Calculated properties

Formula & System & Functional & Crystal volume V at T = 800 K from ab initio MD [Å^3/atom] \\
\hline
half-Heusler MgCuSb & temperature: 800, phases: crystal & r2SCAN & 20.64 \\